Task: estimate the r2SCAN result for C interstitial at the Σ5 (310)[001] symmetric tilt grain boundary in CsCl-type NiAl (most stable interstitial site, one solute atom per 0.78 nm²) (remark: not checked against measurements).
Answer: ΔE for moving the solute from an interstitial site in bulk NiAl to the segregation site (negative = downhill) -2.00 eV

Q: What does RPBE give for interstitial F at the coincidence interface of NiAl(110) with Ta-terminated WC-type TaN(0001) (one solute atom per 1.51 nm², matched at 13:20 surface cells, rotated by 16.1°, TaN strained by 1.5% and -0.6%) (remark: not checked against measurements; an idealized interface, with no sites tried inside the TaN)?
A: The segregation energy of the most favorable segregation site, with respect to an interstitial site in bulk NiAl (negative for binding) is -1.39 eV.

Task: estimate the PBEsol result for interstitial O at the coincidence interface of NiAl(110) with bcc Ta(110) (one solute atom per 0.70 nm², matched at 2:3 surface cells, rotated by 0°, Ta strained by 0.1% and 0.1%) (remark: not checked against measurements; an idealized interface, with no sites tried inside the Ta).
Answer: segregation energy of the most favorable segregation site, with respect to an interstitial site in bulk NiAl (negative for binding) -3.69 eV

Q: What does r2SCAN give for interstitial C at the metastable form of the coincidence interface of NiAl(110) with N-terminated wurtzite AlN(000-1) (one solute atom per 0.93 nm², matched at 8:11 surface cells, rotated by 12.4°, AlN strained by 3.7% and -2.7%) (remark: not checked against measurements; an idealized interface, with no sites tried inside the AlN; the clean interface may be only metastable)?
A: The segregation energy of the most favorable segregation site, with respect to an interstitial site in bulk NiAl (negative for binding) is -2.20 eV.

Q: What does r2SCAN give for interstitial F at the coincidence interface of NiAl(110) with O-terminated α-quartz SiO2(0001) (most stable interstitial site, one solute atom per 1.74 nm², matched at 15:8 surface cells, rotated by 30°, SiO2 strained by 2.9% and 0.8%) (remark: not checked against measurements; an idealized interface, with no sites tried inside the SiO2; the partner has distorted)?
A: The ΔE for moving the solute from an interstitial site in bulk NiAl to the segregation site (negative = downhill) is -4.24 eV.